Calculated properties

| Compound | Space group | Method | Remark | Result |
|---|---|---|---|---|
| hexagonal Sc3NiRh2In3 | P-62m | r²SCAN | - | number of electrons in occupied 3d states per Sc atom 1.8; centroid of the occupied Sc 3d PDOS (E_F = 0) -1.92 eV; number of electrons in occupied 3d states per Ni atom 8.9; centroid of the occupied Ni 3d PDOS (E_F = 0) -1.68 eV; number of electrons in occupied 4d states per Rh atom 8.5; centroid of the occupied Rh 4d PDOS (E_F = 0) -2.31 eV |
| monoclinic RbCr2HfO8 | C2/m | r2SCAN+U | - | number of electrons in occupied 4p states per Rb atom 6.0; centroid of the occupied Rb 4p PDOS (E_F = 0) -10.51 eV; number of electrons in occupied 3d states per Cr atom 3.9; centroid of the occupied Cr 3d PDOS (E_F = 0) -5.76 eV; number of electrons in occupied 5d states per Hf atom 1.7; centroid of the occupied Hf 5d PDOS (E_F = 0) -5.50 eV |
| orthorhombic K2Ag2Au | Immm | r²SCAN | - | computed VBM–CBM gap 0.00 eV |
| monoclinic Ag3Bi2GeTe6 | C2/m | r2SCAN+rVV10 | - | free-carrier plasma frequency 3.09 eV; root mean square (RMS) electron velocity on the Fermi surface 6.22 ×10⁵ m/s; product of electrical resistivity ρ and carrier mean free path λ 33.5 ×10⁻¹⁶ Ω m²; min. plasma freq. 2.83 eV; maximum plasma energy ħω_p 3.47 eV; ρλ product along the best axis 27.9 ×10⁻¹⁶ Ω m² |
| Sc4Sn2C | I4/mmm | r²SCAN | metallic, and in good metals electrons carry most of the heat | K/G 1.62; longitudinal sound velocity 5.65 km/s; transverse wave speed c_T 3.28 km/s; average speed of sound 3.64 km/s; Debye temperature T_D 392 K; κ_ph,min 0.89 W m-1 K-1 |
| β-diuranium trinitride | - | r²SCAN | - | mean U Bader volume 16.2 Å^3; mean N Bader volume 12.0 Å^3 |
| orthorhombic Ca2Ag4Al3 | Cmce | r²SCAN | - | volume-normalized absorption cross section of a small nanosphere in water (400–700 nm) 23 μm²/μm³; volume-normalized absorption cross section of a small nanosphere in water (700–1350 nm) 3.3 μm²/μm³ |
| monoclinic Y6As2PSe3 | C2/m | r²SCAN | - | mean Y Bader volume 15.8 Å^3; mean As Bader volume 32.8 Å^3; mean P Bader volume 31.1 Å^3; mean Se Bader volume 32.6 Å^3 |
| tetragonal La2Au3Ga4Ge | P-4m2 | r²SCAN | - | number of electrons in occupied 4s states per Ga atom 1.2; centroid of the occupied Ga 4s PDOS (E_F = 0) -6.57 eV; number of electrons in occupied 4p states per Ga atom 2.2; centroid of the occupied Ga 4p PDOS (E_F = 0) -3.29 eV; number of electrons in occupied 4s states per Ge atom 1.4; centroid of the occupied Ge 4s PDOS (E_F = 0) -8.46 eV |
| CaAu4In | Cmcm | r²SCAN | - | heat of formation -0.48 eV/atom |
| monoclinic Ba2Mn3(SeO3)6 | P21/c | r2SCAN+U | - | elastic stiffness constant C46 1.0 GPa |
| rhombohedral LiErSeS | R3m | r2SCAN shifted to the HSE06 gap | - | n_⊥c (λ = 589 nm) 2.57; refractive index n_c at 589 nm 2.43 |
| hexagonal Ti6CuSe2 | P-62m | r²SCAN | - | Ti 3d PDOS at E_F (states/eV/Ti atom) 0.69; Cu 3d PDOS at E_F (states/eV/Cu atom) 0.27; Se 4p PDOS at E_F (states/eV/Se atom) 0.038 |
| tetragonal Li5TlO4 | P42/nmc | r²SCAN | - | shear modulus 48.3 GPa; Young modulus 122 GPa; Poisson's ratio ν 0.26; ρ 4.91 g/cc; incompressibility K 84.8 GPa; elastic anisotropy index Aᵁ 0.08 |
| tetragonal GdCo2B2 | I4/mmm | r²SCAN | - | mean imaginary dielectric constant ε₂ due to interband transitions at wavelengths of 800 to 2500 nm 22 |
| orthorhombic Y2Au5Al3 | Cmc21 | r²SCAN | - | average net Bader charge per Y atom 1.76 e; average net Bader charge per Au atom -1.67 e; average net Bader charge per Al atom 1.60 e |
| tetragonal Tl2NpF6 | P42/mnm | r2SCAN+U | - | number of electrons in occupied 6s states per Tl atom 1.9; VBM-referenced center of mass of the occupied Tl 6s partial DOS -2.88 eV; number of electrons in occupied 6p states per Tl atom 0.4; VBM-referenced center of mass of the occupied Tl 6p partial DOS -4.10 eV; number of electrons in occupied 6d states per Np atom 1.2; VBM-referenced center of mass of the occupied Np 6d partial DOS -4.52 eV |
| orthorhombic LaCu2In5 | Immm | r²SCAN | - | unscreened Drude plasma frequency ħω_p 4.48 eV; lowest principal unscreened plasma frequency 3.73 eV; lowest plasmon energy 11.77 eV; −ε_1/ε_2 at 633 nm 0.36; solar absorptance of an opaque sample 32 %; visible light transmission (VLT) through a 10 nm film 15 % |
| orthorhombic FeCo4Pt5 | Pmmm | r²SCAN | - | Fe 3d PDOS at E_F (states/eV/Fe atom) 0.57; Co 3d PDOS at E_F (states/eV/Co atom) 0.90; Pt 5d PDOS at E_F (states/eV/Pt atom) 0.26 |
| KNaLaBiO5 | P4/nmm | r²SCAN | - | computed minimum direct energy gap 1.89 eV; computed band-gap energy (incl. SOC) 1.86 eV |
| rhombohedral CsNa2BiCl6 | R3 | r2SCAN+rVV10 shifted to the HSE06 gap | - | long-wavelength index of refraction 1.79; electronic part of the relative permittivity (ε_el) 3.22; n(589 nm) 1.84; long-wavelength refractive-index anisotropy 0.008; optical birefringence at 589 nm 0.010; Abbe number 24 |
| monoclinic La4As2N2Se | C2/m | r2SCAN+rVV10 | - | heat of formation -1.71 eV/atom |
| Sr2OTe | Cmcm | r2SCAN+rVV10 | - | energy above the ground-state hull 97 meV atom⁻¹; cohesive energy 4.75 eV/atom; ρ 4.72 g/cc; E_form (SOC) -2.440 eV/atom |
| orthorhombic Cr(Se2O5)(HSeO3) | Pnma | r2SCAN+U | - | E(VB) − E(VB−1) in the spin channel of the valence-band maximum 0.10 eV |